- RaCuO2 [Cmcm, #63]: r²SCAN average volume per atom 17.7 A^3/atom
- Sc4SiSeS2 [P2/m]: r²SCAN Sc 3d electron count per atom (filled states) 1.9, mean energy of the filled scandium 3d states measured from the Fermi level -3.22 eV, Si 3p electron count per atom (filled states) 3.4, mean energy of the filled silicon 3p states measured from the Fermi level -2.24 eV, Se 4p electron count per atom (filled states) 4.7, mean energy of the filled selenium 4p states measured from the Fermi level -4.85 eV
- MnPt3Ge [P-1, #2]: r²SCAN E_f -0.46 eV atom⁻¹
- SbN2F5 [Immm, #71]: r2SCAN+SOC valence-band spin splitting 0.00 meV, α (VB spin splitting) 0.00 eV Å, conduction-electron spin splitting 0.00 meV, CB spin-splitting coefficient α 0.00 eV Å